When Ba2ZrPbO6 (barium zirconium lead oxide) [Fm-3m] (uniaxially strained by -0.5% along [111]) is calculated with r2SCAN, the volume is 15.2 Å³/atom. We ran HSE06 on CdZn4Se2Te3 [R3m] (-1% uniaxial strain along [1-100]) and found that its volume is 27.7 Å³/atom. We ran GAM on Cs2Ge2O3 [R-3m] (remark: doubtful) and found that its mean electronic relative permittivity is 4.452 and its long-wavelength refractive index (mean over directions) is 2.110. In experiments on unstrained GeI2 (CdI2 type, P-3m1), a = 4.245 Å. We ran r2SCAN+rVV10 on CdI2-type GeI2 (+0.75% equibiaxial strain in (0001)) and found that its lattice constant a is 4.256 Å, its lattice constant c is 6.854 Å, its density is 5.042 g/cm³, its mean distance to the nearest neighbour is 3.007 Å, its shortest distance from Ge to its first shell of neighbours is 3.007 Å and its longest distance from Ge to its first shell of neighbours is 3.007 Å. We ran AK13 on Rb2AgTlI4 [P2/m] (on the lattice of Rb2KTlI4) and found that its calculated smallest direct gap is 4.366 eV. We ran PBE0 on ordered Sc0.5Ga0.5N [Amm2] and found that its calculated band gap is 2.64 eV. When Cd4SnTe5 (cadmium tin telluride) [R-3m] is calculated with SOGGA, the volume is 27.3 Å³/atom. When CaFeO2 (calcium iron oxide) [P4/mmm] (constrained to the CaCuO2 lattice) is calculated with HSE06, the largest spin moment on one atom is 3.511 μB. When Ba2Ca2Au4As3P [Cm] (at 2 GPa) is calculated with PET-MAD-S 1.6 (machine-learned potential), the lowest optical phonon at the zone centre (negative if imaginary) is 47.34 cm⁻¹. We ran r2SCAN on CoAg7 [I4/mmm] (remark: not the ground state) and found that its density is 10.12 g/cm³, its mean distance to the nearest neighbour is 2.835 Å, its lattice constant a is 4.076 Å, its lattice constant c is 16.08 Å and its mean distance from the Ag site to its 12 nearest neighbours is 2.874 Å. We ran HSE03 on La3Zn2Sn intermetallic [P4/mmm] (constrained to the La3Zn2Al lattice) and found that its density of states within about 0.2 eV of the Fermi level is 0.748 states/eV per atom. We ran r2SCAN on BaCu2AsP [I4mm] (on the lattice of BaRh2AsP) and found that its density of states within about 0.2 eV of the Fermi level is 0.517 states/eV per atom, its Drude plasma energy (mean over directions) is 4.280 eV, its Drude plasma energy (in the basal plane) is 4.671 eV, its Drude plasma energy (along c) is 3.364 eV, its resistivity times mean free path, ρλ (mean over directions) is 15.07 10⁻¹⁶ Ω m² and its resistivity times mean free path, ρλ (in the basal plane) is 12.69 10⁻¹⁶ Ω m². When MgZn4S4Se [R3m] (+3% equibiaxial strain in (0001)) is calculated with PET-OMat-S (machine-learned potential), the energy relative to the unstrained cell is 14.53 meV/atom and the mean in-plane stress, positive in tension is 3.456 GPa. We ran LDA on ZrMoSe3Te [P3m1] (-1% equibiaxial strain in (0001)) and found that its density of states within about 0.2 eV of the Fermi level is 0.441 states/eV per atom, its energy relative to the unstrained cell is 2.004 meV/atom and its mean in-plane stress, positive in tension is -1.238 GPa. We ran r2SCAN+D3(BJ) on As2Se3 [C2/m] (uniaxially strained by -0.5% along [010]) and found that its lowest optical phonon at the zone centre (negative if imaginary) is 44.74 cm⁻¹. When Ga4AlP5 [I-4m2] is calculated with PET-OMAD-S (machine-learned potential), the shear modulus (Hill average) is 44.12 GPa, the Young's modulus (Hill average) is 111.6 GPa, the elastic constant C11 is 146.7 GPa, the elastic constant C12 is 31.08 GPa, the elastic constant C13 is 59.38 GPa and the elastic constant C33 is 119.1 GPa. We ran SevenNet-0 (machine-learned potential) on Sr2CaZn intermetallic [P4mm] and found that its lowest optical phonon at the zone centre (negative if imaginary) is 47.35 cm⁻¹. When Y2C3N6 [C2/m] (-1.2% biaxial strain in the (001) plane) is calculated with PET-OMat-S (machine-learned potential), the volume is 12.7 Å³/atom. We ran PET-OMAD-S (machine-learned potential) on HfSn2SiO8 [Cmm2] (remark: without LO-TO splitting) and found that its top optical phonon is 795 cm-1. When Au2InSn intermetallic [R3m] is calculated with r2SCAN, the resistivity times mean free path, ρλ (along c) is 11.37 10⁻¹⁶ Ω m². We ran r2SCAN on NiPtAl4 intermetallic [P4/mmm] and found that its density of states within about 0.4 eV of the Fermi level is 0.399 states/eV per atom and its energy of mixing from PtAl2 and NiAl2 in the Fm-3m structure is 5.596 meV/atom. We ran optB88-vdW on CsCl2 (cesium chloride) [I4/mmm] and found that its calculated smallest direct gap is 1.998 eV. When AgCd2GaSe4 (silver cadmium gallium selenide) [I-42m] is calculated with OFR2, the hole mass (harmonic mean over directions) is 0.213 m_e. When ScSe (scandium selenide) [P6_3/mmc] is calculated with HSE06, the density of states within about 0.4 eV of the Fermi level is 0.472 states/eV per atom and the highest zone-centre vibration of the computed cell is 256.3 cm⁻¹. We ran r2SCAN on Fe3PdB2 [Fmm2] and found that its lowest optical phonon at the zone centre (negative if imaginary) is -102.5 cm⁻¹. When A15 V3Pt [Pm-3n] (-1.5% uniaxial strain along [110]) is calculated with HSE06, the lowest optical phonon at the zone centre (negative if imaginary) is 116.5 cm⁻¹. We ran r2SCAN+D3(BJ) on KY2BiO6 (potassium yttrium bismuth oxide) [R3] (under 8 GPa pressure) (remark: without LO-TO splitting) and found that its top optical phonon is 676 cm-1. When CuAg3 intermetallic [P-6m2] is calculated with EAM (force field) (remark: without LO-TO splitting), the top optical phonon is 199 cm-1. When CuAuZnGeS4 [I-4] is calculated with LDA, the volume is 19.1 Å³/atom. When CoC2N2SeS [Cm] is calculated with r2SCAN+rVV10, the net moment is 0.43 μB/atom. When CrCo2Al intermetallic [Fm-3m] (-1% equibiaxial strain in (001)) is calculated with HSE06, the lowest optical phonon at the zone centre (negative if imaginary) is 243.0 cm⁻¹. When MgZn5S4Te2 [Cm] (constrained to the CdZn5S4Te2 lattice) is calculated with HSE06, the calculated smallest direct gap is 1.968 eV.